First-principles data

Formula  System  Functional  Remark  Molecular adsorption energy (negative if bound) [eV]
clean (111) facet of Cu  tetrakis(dimethylamido)hafnium adsorbed on a full inhibitor layer of benzenethiol (bound by PhSH → C6H5S* + ½ H2; 5.4 per nm²), 1.48 nm² cell  optB88-vdW//r2SCAN+rVV10  not checked against measurements  -0.89
amorphous SiO2 surface bearing 4.1 OH groups per nm²  dicarbonyl(cyclopentadienyl)(ethyl)ruthenium adsorbed, 1.45 nm² cell  r2SCAN+rVV10  not checked against measurements; one patch of a glass that a learned potential made; the slab has a lower form  -1.08
amorphous WO3, OH coverage 4.1 nm⁻² (native WOx model)  dicarbonyl(cyclopentadienyl)(ethyl)ruthenium adsorbed, 1.46 nm² cell  r2SCAN+rVV10  not checked against measurements; one patch of a glass that a learned potential made  -0.82
clean (0001) facet of Ru  H2O adsorbed on a full inhibitor layer of hexanethiol (bound by HexSH → C6H13S* + ½ H2; 5.7 per nm²), 1.57 nm² cell  r2SCAN+rVV10  this method missed its lab check on layers' densities and losses  -0.37
amorphous Al2O3 surface bearing 7.2 OH groups per nm²  1,3-diisopropylimidazol-2-ylidene adsorbed, 2.22 nm² cell  ωB97M-V//r2SCAN+rVV10  not checked against measurements; one patch of a glass that a learned potential made; the slab has a lower form  -2.15
amorphous Si3N4 film surface with NH2 and NH site densities of 4.3 and 4.3 nm⁻², respectively  MoCl5 adsorbed on a full inhibitor layer of CF3COOH (bound by CF3COOH + NH2* → C2O2F3* + NH3; 3.4 per nm²), less one molecule per cell,, 1.16 nm² cell  r2SCAN+rVV10  not checked against measurements; one patch of a glass that a learned potential made; the slab has a lower form  -1.12
clean (110) facet of W  HfCl4 adsorbed on a full inhibitor layer of tris(dimethylamino)(methyl)silane (bound by SiMe(NMe2)3 → SiC5H15N2* + C2H6N*; 1.3 per nm²), less one molecule per cell,, 1.48 nm² cell  optB88-vdW//r2SCAN+rVV10  not checked against measurements  -2.94
native oxide of molybdenum, modeled as amorphous MoO3 with 4.1 OH per nm²  HfCl4 adsorbed on a full inhibitor layer of butylphosphonic acid (bound by BuPO3H2 + OH* → PC4H10O3* + H2O; 3.4 per nm²), 1.46 nm² cell  optB88-vdW//r2SCAN+rVV10  not checked against measurements; a structure isn't fully relaxed; includes a rearrangement of the surface; one patch of a glass that a learned potential made  -1.36